HSE12s gives the (100) facet of Sr$_2$ZnNAs (P2$_1$/m) (19.5 Å film) an ionization energy of 2.59 eV.

HSE06 hybrid DFT gives the (100) facet of RbKCdO$_2$ (I4mm) (8.0 Å film) an ionization energy of 3.71 eV.

HSE12s gives the (100) surface of orthorhombic LuFeO3 (Pnma) (11.0 Å film) an ionization energy of 6.63 eV.

GGA-PBEsol predicts that the (010) facet of silicon carbide (Cm) (5.9 Å film) has an ionization energy of 4.87 eV. Experiment gives SiC (phase not stated) an ionisation energy of 6.46 eV (p-type; sum of electron affinity and band gap).

HISS gives a 2D sheet of Hf$_4$VS$_8$Se$_2$ (Cm) (1 layer) (remark: doubtful: the reference from which the result counts may be unsound) an ionization energy of 6.90 eV.

r2SCAN meta-GGA predicts that the (001) facet of LiScSi$_2$O$_6$ clinopyroxene (C2/c) (10.1 Å film) has an ionization energy of 6.04 eV.

r2SCAN+rVV10 predicts that the (11-20) facet of Y$_2$SSeH$_2$ (P-3m1) (5.6 Å film) has an ionization energy of 5.04 eV.

r2SCAN+rVV10 gives the (11-20) facet of BeCdSSe (P3m1) (13.3 Å film) an ionization energy of 5.42 eV.

HISS predicts that the (100) facet of Cs$_2$TeCl$_4$Br$_2$ (I4/mmm) (7.5 Å film) has an ionization energy of 7.08 eV.

HSE03+SOC predicts that the (10-11) facet of yttrium scandate (R-3) (4.5 Å film) has an ionization energy of 4.65 eV.

DFT-LDA predicts that the (010) surface of MgY2Te4 (C2/m) (10.6 Å film) has an ionization energy of 5.33 eV.

DFT-LDA predicts that the (100) facet of PbHg$_4$Se$_5$ (Imm2) (8.8 Å film) has an ionization energy of 5.19 eV.

GGA-PBEsol predicts that the (10-10) facet of CdSnCl$_6$ (R-3) (9.0 Å film) has an ionization energy of 7.43 eV.

mTASK gives the (010) facet of CuAlSeTe (Cc) (16.3 Å film) an ionization energy of 5.06 eV.

r2SCAN meta-GGA gives the (0001) facet of InCrO$_3$ (R-3) (9.4 Å film) an ionization energy of 4.60 eV.

HSE12 gives the (001) surface of KNaZnO2 (C2/c) (4.4 Å film) an ionization energy of 4.81 eV.